DFT results

formula & system & functional & unit-cell parameter a [angstrom] & length of lattice vector b [angstrom] & mean nearest-neighbour distance [angstrom] & out-of-plane distance between the outermost atoms [angstrom] \\
\hline
V₂W₅ intermetallic & (001) thin film, ~14 Å slab cut parallel to the {310} planes of the cubic parent structure & GGA-PBEsol & 3.099 & 9.792 & 2.607 & 12.43 \\